formula  theory  remark  shortest bond from adsorbate Ta to surface N [Å]  shortest bond from adsorbate Ta to surface Ta [Å]  shortest bond from adsorbate C to surface Ta [Å]  shortest bond from adsorbate H to surface Ta [Å]  longest C-C bond length within the adsorbate [Å]  longest Ta-C bond length within the adsorbate [Å]
TaH(NH3)Cp2 adsorbed on N-terminated ε-TaN(10-11)  rev-vdW-DF2  an adsorbate's ring lies on the surface, and has nearly left its metal  2.08  2.77  2.30  1.95  1.52  2.47